Crystal; Case; Functional; Remark; Result
Cu(111) (clean surface); "reaction SiH3(NiPr2) → SiH2(NiPr2)* + H* (SiH3(NiPr2) = (diisopropylamino)silane) at a full inhibitor layer of aniline (bound by aniline → C6H6N* + ½ H2; 5.4 per nm²), less one molecule per cell,, 1.48 nm² cell, gas at 10 Pa"; transition-state theory on rev-vdW-DF2//r2SCAN+rVV10; "not checked against measurements; from a constrained structure, not a true saddle; with estimated vibrations"; log k (base 10, k in s⁻¹) for the surface reaction from the adsorbed state at 250 °C -9.8
bare Ru(0001); "reaction [C2F3O2]* + Ru(EtCp)2 → EtCp* + [C2F3O2]Ru(EtCp)* (Ru(EtCp)2 = bis(ethylcyclopentadienyl)ruthenium) at a full inhibitor layer of CF3COOH (bound by CF3COOH → C2O2F3* + ½ H2; 6.3 per nm²), less one molecule per cell,, 1.57 nm² cell, gas at 10 Pa"; transition-state theory on optB88-vdW//r2SCAN+rVV10; "not checked against measurements; from a constrained structure, not a true saddle; with estimated vibrations"; log k (base 10, k in s⁻¹) for the surface reaction from the adsorbed state at 250 °C -41.1
W(110) (clean surface); "reaction [S]* + Mo(MeCp)(CO)2(NO) → [S]Mo(MeCp)(CO)(NO)* + CO (Mo(MeCp)(CO)2(NO) = dicarbonyl(methylcyclopentadienyl)(nitrosyl)molybdenum) at a full inhibitor layer of butanethiol (bound by BuSH → C4H9* + S* + ½ H2; 2.7 per nm²), 1.48 nm² cell, gas at 10 Pa"; transition-state theory on rev-vdW-DF2//r2SCAN+rVV10; "not checked against measurements; with estimated vibrations"; log k (base 10, k in s⁻¹) for the surface reaction from the adsorbed state at 250 °C -6.1
a-Al₂O₃ (7.2 OH/nm²); "reaction [C6H4N3]* + MoO2Cl2 → Cl* + [C6H4N3]MoO2Cl at a full inhibitor layer of benzotriazole (bound by benzotriazole + OH* → C6H4N3* + H2O; 3.6 per nm²), 1.11 nm² cell, gas at 10 Pa"; transition-state theory on HSE06-D3(BJ)//r2SCAN+rVV10; "not checked against measurements; from a constrained structure, not a true saddle; one patch of a glass that a learned potential made; the slab has a lower form; the top may be a constrained point on the way into the layer; with estimated vibrations"; log k (base 10, k in s⁻¹) for the surface reaction from the adsorbed state at 400 °C -4.2
a-SiO₂ (4.1 OH/nm²); "reaction [C4H12NSi]* + Mo(PhEt)2 → [C4H12NSi]Mo(PhEt)* + PhEt (Mo(PhEt)2 = bis(ethylbenzene)molybdenum) at a full inhibitor layer of bis(dimethylamino)dimethylsilane (bound by SiMe2(NMe2)2 + H* → SiC4H12N* + C2H7N; 2.1 per nm²), less one molecule per cell,, 1.45 nm² cell, gas at 10 Pa"; transition-state theory on ωB97M-V//r2SCAN+rVV10; "not checked against measurements; a lower path may exist; from a constrained structure, not a true saddle; one patch of a glass that a learned potential made; the reference layer relaxed to a lower form; the slab has a lower form; with estimated vibrations"; log k (base 10, k in s⁻¹) for the surface reaction from the adsorbed state at 250 °C -12.9
Mo(110) (clean surface); "reaction MoO2Cl2 → MoO2Cl* + Cl* at a full inhibitor layer of trichloro(propyl)silane (bound by Si(nPr)Cl3 → SiC3H7* + 3 Cl*; 2.0 per nm²), 1.54 nm² cell, gas at 10 Pa"; transition-state theory on rev-vdW-DF2//r2SCAN+rVV10; "not checked against measurements; from a constrained structure, not a true saddle; the inhibitors move aside, over an unknown barrier; the top may be a constrained point on the way into the layer; with estimated vibrations"; log k (base 10, k in s⁻¹) for the surface reaction from the adsorbed state at 400 °C 11.8
a-HfO₂ (6.7 OH/nm²); "reaction O-H* + Hf(MeCp)2Me2 → O-Hf(MeCp)Me2* + MeCpH (Hf(MeCp)2Me2 = dimethylbis(methylcyclopentadienyl)hafnium) at a full inhibitor layer of bis(dimethylamino)dimethylsilane (bound by SiMe2(NMe2)2 + H* → SiC4H12N* + C2H7N; 1.7 per nm²), less one molecule per cell,, 1.19 nm² cell, gas at 10 Pa"; transition-state theory on rev-vdW-DF2//r2SCAN+rVV10; "not checked against measurements; an unconfirmed saddle; one patch of a glass that a learned potential made; with estimated vibrations"; log k (base 10, k in s⁻¹) for the surface reaction from the adsorbed state at 250 °C -9.5
a-TiO₂ (4.1 OH/nm²); "reaction O-[C3H9Si]* + MoO2Cl2 → O-MoOCl2(O[C3H9Si])* at a full inhibitor layer of (dimethylamino)trimethylsilane (bound by SiMe3(NMe2) + H* → SiC3H9* + C2H7N; 3.4 per nm²), less one molecule per cell,, 1.46 nm² cell, gas at 10 Pa"; transition-state theory on rev-vdW-DF2//r2SCAN+rVV10; "not checked against measurements; one patch of a glass that a learned potential made; with estimated vibrations"; log k (base 10, k in s⁻¹) for the surface reaction from the adsorbed state at 400 °C 1.3
(0001) surface of β-Si₃N₄ with 6.0 OH and 6.0 NH groups per square nanometre; "reaction O-[C4H12NSi]* + MoO2Cl2 → O-MoOCl2(O[C4H12NSi])* at a full inhibitor layer of bis(dimethylamino)dimethylsilane (bound by SiMe2(NMe2)2 + H* → SiC4H12N* + C2H7N; 2.0 per nm²), less one molecule per cell,, 1.50 nm² cell, gas at 10 Pa"; transition-state theory on rev-vdW-DF2//r2SCAN+rVV10; "not checked against measurements; the slab has a lower form; with estimated vibrations"; log k (base 10, k in s⁻¹) for the surface reaction from the adsorbed state at 400 °C -4.0
Cu₂O(100) slab with 5.6 bridge-bonded OH per nm² (native Cu oxide model); reaction RuCpEt(CO)2 → Ru(C5H5)Et(CO)* + CO (RuCpEt(CO)2 = dicarbonyl(cyclopentadienyl)(ethyl)ruthenium), 1.43 nm² cell, gas at 10 Pa; transition-state theory on rev-vdW-DF2//r2SCAN+rVV10; "this method missed its lab check on sticking probabilities; a lower path may exist; with estimated vibrations"; log k (base 10, k in s⁻¹) for the surface reaction from the adsorbed state at 250 °C -4.7